Calculations on ZnCdHg₂SeS₃ in Cm with r2SCAN yield a hydrogenic donor binding energy of 4.4 meV, an aB* of a hydrogen-like donor of 102.7 Å and a static dielectric constant for point-charge screening of 15.9.